- low-density amorphous structure of InGaZnO4 at 5.53 grams per cubic centimetre, O atom (bonded to 2 Ga and 1 Zn; 2.88 Å from the defect) at an O vacancy holding one H (charge +1; as H on metal; the missing O was bonded to 1 In, 1 Ga and 1 Zn; nearest metals Ga at 1.7 Å, Zn at 2.0 Å, In at 2.3 Å, Ga at 2.8 Å and Ga at 3.3 Å): r2SCAN meta-GGA (remark: such values missed their lab check; a learned potential made the glass; includes a lasting rearrangement of the glass) quadrupole coupling C_Q of ¹⁷O 5.92 MHz, field-gradient asymmetry η 0.28